DFT results

At the hybrid DFT (HSE06) level, KMnCl₄ (No. 15) shows a sizes of the largest moments within atomic spheres (Mn) of 3.73 μB.
At the DFT (r2SCAN) level, Ta₄CuGaC₂ (No. 187) shows a nearest neighbours (Ta–C) of 2.16 Å, a nearest neighbours (Ta–Cu) of 2.72 Å and a nearest neighbours (Ta–Ga) of 2.81 Å.
At the DFT (r2SCAN) level, La₂O₂(SO₄) (lanthanum oxysulfate) (No. 15) shows a mean Bader charge (La) of 2.20 e, a mean Bader charge (S) of 4.08 e and a mean Bader charge (O) of -1.41 e.
According to r2SCAN+rVV10, Tl₃Ho₂ScSe₆ (No. 12) has an electron density of states mass of 4.2 m_e, an effective density of conduction states at 300 K of 2.2e+20 per cm³, a distance to the next conduction band of 0.01 eV, a hole mass of 0.28 m_e, a hole density of states mass of 0.31 m_e and an effective density of valence states at 300 K of 4.4e+18 per cm³.
According to DFT (r2SCAN), Pt2AuB2 (I4/mmm) has a colour CIELAB (L*) of 72, a colour CIELAB (a*) of -1, a colour CIELAB (b*) of -7 and a colour CIELAB (C*) of 7.
According to DFT (r2SCAN), Mg₄Au₅Ga (No. 123) has a mean interband ε2 from 800 to 2500 nm of 47.
At the r2SCAN + SOC level, KScGeS₄ (No. 11) shows a valence spin splitting of 0.00 meV, a valence spin splitting coefficient α of 0.00 eV Å, a conduction spin splitting of 0.00 meV and a conduction spin splitting coefficient α of 0.00 eV Å.
At the hybrid DFT (HSE06) level, Ca₂Te₃O₈ (No. 15) shows a calculated least direct gap of 4.94 eV, a calculated band gap with spin-orbit coupling of 4.92 eV and a calculated least direct gap with spin-orbit coupling of 4.92 eV.